At the DFT (LDA) level, a neutral Ti vacancy in C54 TiGe2 (space group Fddd) (36-atom simulation cell) shows a DOS within ~0.4 eV of EF of 0.440 states/eV per atom.
At the DFT-PBE level, Ni2GeSi (space group Pmm2) shows a formation energy per atom of -0.30 eV/atom.
According to MACE-MPA-0 (machine-learned potential), LuSi2NbO8 (space group I-4m2) has an average volume per atom of 11.2 Å3/atom.
At the DFT (r2SCAN) level, Sr3ZrTiRuO9 (space group P3m1) shows a magnetic moment per atom of 0.13 Bohr magnetons per atom.
According to DFT (r2SCAN), the (0001) surface of Ni2O3 (space group R-3c) (4.4 Å film) (remark: doubtful: it includes the strain energy of another functional's geometry) has a γ_surf of 0.95 J/m2.
According to DFT-PBEsol, a neutral Fe vacancy (next to 8 Fe and 4 Pt) in Fe12Pt3Pd (space group I4/mmm) (32-atom simulation cell) has an average displacement of first-nearest-neighbor atoms away from the defect site of -0.041 Å and a largest displacement of a host atom of 0.100 Å.
According to PBE0@PBE, the (110) surface of zinc-blende GaSb (space group F-43m) (12.8 Å film) has an electron affinity (EA) of 3.43 eV. Experimentally, the (110) surface of GaSb (F-43m) has an electron affinity of 4.06 eV (single crystal, (110) face, photoelectric threshold minus gap).
At the PET-MAD-S 1.6 (machine-learned potential) level, Bi at the Sn position (site 2 of 2) in HfSn3O8 (space group P2/m) (substituted fraction x = 1/6) shows a substitutional energy of 3.07 eV.
At the DFT-PBEsol level, YGaO3 (space group I4/mcm) shows an average volume per atom of 10.9 Å3/atom.
At the DFT (r2SCAN) level, HfTiTaN3 (11-20) (space group P3m1) (film thickness 7.7 Å) shows a vacuum work function of 3.50 eV.
According to DFT (LDA), NbMn (10-10) (space group R-3m) (film thickness 6.0 Å) (remark: doubtful: it includes the strain energy of another functional's geometry) has a γ_surf of 2.46 J/m2.
At the PBE0@PBE level, the (110) surface of chalcopyrite ZnGeP2 (space group I-42d) (3.8 Å film) shows a calculated minimum direct band gap of 2.819 eV. Experimentally, bulk ZnGeP2 (chalcopyrite, I-42d) has a smallest direct gap of 2.37 eV (300 K, A transition, pseudodirect material).